Computed values

When the (211) twin boundary of C11b-structured WSi2 is calculated with r²SCAN + Landauer transport (remark: this method missed its lab check on pure metals' clean boundaries; sensitive to the cell, as the crystal has few channels), the RA is 10.7 fΩ m², the average reflection probability R is 59.5 % and the ballistic Landauer conductance per unit area is 0.05539 ×10¹⁵ S/m².
We ran HSE06-D3(BJ)//r²SCAN+rVV10 on an inhibitor layer of butanal (bound by butanal + H* → C4H9O*) on β-Si3N4(0001) with 6.0 OH and 6.0 NH per nm² (1.50 nm² cell) (remark: r2SCAN+rVV10 missed its lab check on layers' densities and losses; the slab has a lower form; this layer may not form) and found that its ΔE_rxn per added molecule, 4 → 4.7 nm⁻² is -0.55 eV, its ΔE_rxn per added molecule, 4.7 → 5.3 nm⁻² is -0.64 eV, its ΔE_rxn per added molecule, 5.3 → 6 nm⁻² is -0.33 eV and its ΔE_rxn per added molecule, 6 → 6.7 nm⁻² is 4.16 eV.
We ran HSE06 ΔSCF on r²SCAN+rVV10 geometries on a surface Ge atom (bonded to H and 2 Ge, and to Ge of the adsorbate; level with the adsorbate-free surface's top heavy atom) beside reacted GeCl4 (split into Cl3Ge (on Ge) and Cl (on Si)) on Si0.5Ge0.5(100)-(2×1), with one H on each dimer atom (coverage 0.82 per nm²) (remark: its lab check passed, but had no case like this; one random arrangement of the alloy; a 3p hole stands in for the 3d one; other products may be lower) and found that its binding energy Eb of the germanium 3d5/2 level with respect to the vacuum level of the surface without adsorbates (calibrated to one measured line) is 34.14 eV and its EB(Ge 3d5/2) − EB(substrate Ge 3d5/2) is 0.45 eV.
We ran rev-vdW-DF2 on the decomposition CH3* → CH2* + H* over Si-terminated IrSi(011), indexed with b < a < c (remark: this method missed its lab check) and found that its transition-state energy relative to the adsorbed reactant is 1.09 eV.
We ran r²SCAN on an O atom (bonded to 4 In at 2.12 to 2.33 Å) in amorphous In-Ga oxide (In:Ga = 2:1) (defect-free, quenched sample 1) (remark: such values missed their lab check; a learned potential made the glass; the sign means little, as η is near 1) and found that its C_Q(¹⁷O) is -1.52 MHz and its EFG asymmetry parameter η is 0.99.
We ran r²SCAN+rVV10 on the reaction WF6 → WF5* + F* at a full inhibitor layer of aniline (bound by aniline + OH* → C6H6N* + H2O; 4.5 per nm²), less one molecule per cell, on amorphous Al2O3 with 7.2 OH per nm² (1.11 nm² cell) (remark: not checked against measurements; one patch of a glass that a learned potential made; the slab has a lower form) and found that its E(adsorbed products) − E(separated reactants) is -0.48 eV.
We ran PBE0-D3(BJ) on the gas-phase reaction LaCp3(NH2Me) → LaCp3 + MeNH2 and found that its La-L bond length in the reactant (L = leaving ligand, bound through N) is 2.696 Å, its Wiberg-Mayer bond order to the leaving group (total) is 0.34, its inverse compliance constant of the breaking bond is 56 N/m, its net charge on the dissociating ligand in the undissociated reactant from Bader analysis is 0.05 e and its electronic dissociation energy to unrelaxed fragments is 94 kJ mol⁻¹.
When the gas-phase dissociative ionization e⁻ + Mo(CO)5(PH3) → Mo(CO)5⁺ + PH3 + 2 e⁻ is calculated with PBE0-D3(BJ)//ωB97X-D3(BJ) (remark: not checked against measurements), the 0 K thermochemical limit for the reaction is 9.78 eV.